Calculated properties

* HfB2 in P6/mmm, no. 191, Ag at the Hf position (AgHf): r²SCAN (remark: not checked against measurements; may not be converged with the cell's size) solution energy of Ag relative to bulk Ag and bulk Hf 6.08 eV
* hexagonal BN, defect pair of C at the B position and Be at the B position (CB–BeB), at the measured lattice, charge -1, spin 1/2, about Cs symmetry, nucleus: N with 1 C at 1.36 Å, 1 B at 1.41 Å and 1 Be at 1.56 Å, 1.36 Å from the atom with the most spin: r2SCAN on HSE06 geometries (remark: in a test radical the isotropic part was over 25% off the all-electron value) a_iso(¹⁴N) -4.87 MHz, ¹⁴N anisotropic hyperfine constant b (A∥ = a + 2b) 1.28 MHz
* β-Si3N4 in P63/m, C on N's site next to a vacancy of N, on the N site with 3 Si neighbours at a mean 1.73 Å and the N site with 3 Si neighbours at a mean 1.74 Å, net spin 0 μB at charge 0 and 1 μB at charge -1: r²SCAN (remark: such barriers missed their lab check, and real ones can be far lower) Marcus-theory energy barrier to electron capture, initial charge 0 0.14 eV, classical hole-capture energy barrier from the crossing of the configuration-coordinate curves, initial charge -1 2.37 eV, Marcus hole-capture barrier, q = -1 0.48 eV
* Al7BN8 in Cm, no. 8, Cd at the Al position (CdAl), an ordered alloy, on the 4b site with 4 N neighbours at a mean 1.90 Å: r2SCAN with HSE06 band edges (remark: an unsure finite-size correction; the host's gap may be too narrow; this method missed its lab check) E(+2/+3) - E_VBM 0.33 eV, E_CBM - E(+2/+3) 4.75 eV
* adsorbed MoO2Cl2 on Si-terminated Mo3Si(110) carrying 14.8 pre-adsorbed H per nm², 1.35 nm² cell: rev-vdW-DF2 (remark: the layer rearranges into a higher form than its reference, and a lower one may exist; an adsorbed state may be short-lived) shortest Mo–Si bond length between adsorbate and surface 2.38 Å, shortest bond from adsorbate Mo to surface Mo 2.72 Å, shortest Cl–Mo bond length between adsorbate and surface 2.79 Å, shortest O–Si bond length between adsorbate and surface 1.67 Å, shortest O–Mo bond length between adsorbate and surface 2.19 Å, max. Mo-Cl bond length (adsorbate) 2.60 Å
* gaseous GaFCl2, name: dichlorofluorogallium: binary-encounter-Bethe (BEB) theory on G0W0 levels//ωB97X-D3(BJ) (remark: not checked against measurements) total cross section for ionization by electron impact at 15 eV 0.777 Å², total cross section for ionization by electron impact at 20 eV 3.00 Å², total cross section for ionization by electron impact at 30 eV 6.09 Å², total cross section for ionization by electron impact at 50 eV 8.86 Å², total cross section for ionization by electron impact at 70 eV 9.65 Å², total cross section for ionization by electron impact at 100 eV 9.67 Å²
* amorphous phase of In-Ga-Zn-O with 2:1:2 cation stoichiometry, O atom (bonded to 3 In and 1 Zn at 1.96 to 2.50 Å), defect-free, quenched sample 7: r2SCAN with semicore states (remark: such values missed their lab check; a learned potential made the glass; the sign means little, as η is near 1) ¹⁷O C_Q -1.21 MHz
* MgAl2O4 spinel, Ir at the Mg position (IrMg): HSE free-to-bound emission linewidth at 300 K (electron capture in charge state +1) 0.80 eV
* a-GaZnO (Ga:Zn = 1:1), Zn atom (bonded to 4 O; 3.99 Å from the defect) at an O vacancy (charge +2; the missing O was bonded to 2 Ga and 1 Zn; nearest metals Ga at 1.9 Å, Zn at 2.0 Å, Ga at 2.7 Å, Ga at 3.3 Å and Zn at 3.4 Å): r²SCAN (remark: not checked against measurements; a learned potential made the glass; without the cell's charged background, about 0.2 eV higher per unit of positive charge; with the core hole its sign may differ) Zn 1s binding energy shift in the initial-state approximation, relative to the Zn mean in the pristine film -0.58 eV, defect-induced initial-state shift in the Zn 1s binding energy of the same atom 0.03 eV
* EtSH adsorbed on α-cristobalite SiO2(101) with 4.9 NH2 per nm², coverage 0.61 per nm², intact: r2SCAN+rVV10 in VASP (remark: not checked against measurements; the surface is metastable, as it has a lower form) energy of adsorption, negative when adsorption is favorable -0.56 eV
* a-GaZnO (Ga:Zn = 1:5), Zn atom (bonded to 4 O; 4.00 Å from the defect) at interstitial H (charge -1; as a hydroxyl; nearest metals Zn at 2.2 Å, Zn at 2.3 Å, Zn at 2.3 Å, Zn at 2.4 Å and Zn at 2.5 Å): r²SCAN (remark: such values missed their lab check; a learned potential made the glass; it may ionize in a larger cell; metals trap two of the electrons, and in HSE06 such forms are almost never as stable as charge +1) ⁶⁷Zn quadrupole coupling constant (C_Q) -24.2 MHz, asymmetry parameter η of the electric field gradient tensor 0.84
* adsorbate-free amorphous InGaZnO4, one impact of a neutral 25 eV Cl atom, incident along the normal, on a line that passes 0.86 Å from O 2.0 Å below the top and 1.02 Å from Zn 2.0 Å below the top, slab at 0 K, at the moment of the greatest force on the projectile: RPBE on r2SCAN geometries (remark: not checked against measurements; one trajectory, not a mean; a learned potential made the glass) P.E. w.r.t. the resting slab and a non-interacting projectile 12.88 eV
* HfO2 in P2_1/c, no. 14, brittle cleavage on a (-111) plane containing an interstitial hydrogen layer, baddeleyite structure, axes a < b < c, β = 100°, 4.57 H per nm² or 2 per primitive cell of the plane, neutral cell, cut between atomic planes 0.67 Å apart, with O outermost on both sides: r2SCAN+rVV10 on r2SCAN geometries (remark: not checked against measurements) change in work of separation per H solute atom vs. the undoped crystal, without surface relaxation -0.43 eV, critical stress σ_c for rigid cleavage, estimated at the r²SCAN peak-stress opening 27.2 GPa, estimated change in peak cohesive stress (σ_max − σ_max,pure)/σ_max,pure at the r2SCAN peak-traction opening -10.1 %
* hydrogen loss from adsorbed HCHO (HCHO* → HCO* + H*) on the Rh(111) slab carrying 1.9 preadsorbed C5H4Me groups per nm², 1.57 nm² cell: optB88-vdW//rev-vdW-DF2 (remark: not checked against measurements) energy of reaction with all species adsorbed separately -0.48 eV
* free-standing Hf0.5Zr0.5O2 slab (parent phase: monoclinic P21/c, orientation: (001), cation layers: 6), Hf and Zr in alternate planes, with 4 H2O taken up on each face per 27 Å² cell: one-shot HSE06 on r2SCAN+rVV10 orbitals and geometries (remark: this method missed its lab check; some molecules are loosely bound and turn easily; sensitive to the arrangement of H; the k-mesh can miss a band edge) E_vac − E_VBM(bulk) on the side with the lower vacuum level 7.42 eV
* activated complex in the gas-phase protolytic reaction between Si(CH3)4 and N2H4 that yields Si(CH3)3(NHNH2) and CH4, singlet path: ωB97X-D3(BJ) Si-C distance (breaking bond) 2.49 Å, Si-C Mayer bond order (breaking bond) 0.52, H-N distance (breaking bond) 1.11 Å, H-N Mayer bond order (breaking bond) 0.66, r_Si–N (forming bond) 1.90 Å, Si–N Mayer bond order (forming bond) 0.75
* pristine α-Al2O3(1-102), ordered monolayer of the sulfonic acid C4H10O3S (R-SO3H → RSO3* + H*, R = butyl, H* on a surface anion), 2.74 molecules per nm², 2 per cell: BEEF-vdW on rev-vdW-DF2 geometries (remark: not checked against measurements) monolayer formation energy per molecule from the uncoated substrate and the vapor (negative values favorable) -3.16 eV
* V_O in amorphous In-Mg-Zn-O (In:Mg:Zn = 3:1:2 at. ratio), mean over sites: HSE06 (relaxed in HSE06) (remark: a learned potential made the glass; not checked against measurements) lowest single-hop migration barrier of the vacancy in charge state +2 0.76 eV
* aqueous conversion of [Mn(C2O4)(OH)(H2O)3]⁻ (octahedral, sextet, ligand bound by 2 carboxyl O) to [Mn(C2O4)(OH)(H2O)]⁻ (tetrahedral, sextet, ligand bound by 2 carboxyl O), balanced by liquid water; ligand, in any protonation state: oxalate: ωB97M-V/SMD//B3LYP-D4 with no outer waters (remark: not checked against measurements) change in standard Gibbs free energy at 25 °C 9.3 kJ/mol
* metathesis reaction Al(C2H5)2Cl + Zn(C2H5)2 → Al(C2H5)3 + Zn(C2H5)Cl in the gas phase: transition-state theory with Eckart tunneling on PW6B95-D3(BJ)//ωB97X-D3(BJ) (remark: not checked against measurements; overstated, as the saddle lies below the reactants) common logarithm of the high-pressure limiting rate coefficient in cm³ molecule⁻¹ s⁻¹ at 100 °C -13.8, common logarithm of the high-pressure limiting rate coefficient in cm³ molecule⁻¹ s⁻¹ at 200 °C -14.2, common logarithm of the high-pressure limiting rate coefficient in cm³ molecule⁻¹ s⁻¹ at 300 °C -14.4, common logarithm of the high-pressure limiting rate coefficient in cm³ molecule⁻¹ s⁻¹ at 400 °C -14.6
* the aqueous cleavage of the Si-O bond of Si(OH)3-OB(OH)2 (a cluster model of borosilicate glass) by HF with HCl, 3 further explicit waters, etchant at 1 mol/L, its parts already together, associative path: ωB97M-V/C-PCM//B3LYP-D4 (remark: this method missed its lab check) Δ‡G at 25 °C (greatest increase from the reactants or any preceding local minimum) 58.3 kJ/mol, log10(k_Eyring/s⁻¹) per bond at 25 °C with 1 mol/L pre-associated etchant 2.6
* grain-boundary diffusion of Sn along the (11-22)[1-100] symmetric tilt boundary of hcp Ru: RPBE (remark: the same calculation in r2SCAN missed its lab check) segregation energy from the Ru lattice interior, most stable bulk site as reference (negative = stable segregation) -0.53 eV
* tantalum-doped Ga2O3 in the α (R-3c) phase (Ta on 6.25% of Ga sites, 2.6×10²¹ Ta atoms per cm³), periodic array of neutral dopants, at the undoped r2SCAN lattice, no spin-orbit coupling: r²SCAN (remark: not checked against measurements; dopant states pin the Fermi level, so the carrier count is an estimate) mean energy of the third-lowest majority-spin Ta d conduction-band level relative to the VBM 5.48 eV, bottom of the third-lowest majority-spin Ta d level in the conduction band (above the valence band edge) 5.44 eV, top of the third-lowest majority-spin Ta d level in the conduction band (above the valence band edge) 5.54 eV, occupation of the third-lowest majority-spin Ta d level in the CB 0.0 %, share on Ta of the third-lowest majority-spin Ta d level in the conduction band 75 %
* HF-treated TiO2 anatase (001) (bare before treatment, 5.5 HF/nm² adsorbed), reaction HF(g) → HF(surface, split or whole), 1.28 nm² cell: HSE06//r2SCAN+rVV10 (remark: not checked against measurements; a rebuilt layer, which a real surface needn't reach; the starting surface has a lower form) coverage-averaged reaction energy, 0 → this coverage -1.63 eV, mean ΔE_rxn from 3.1 nm⁻² up to this coverage -0.97 eV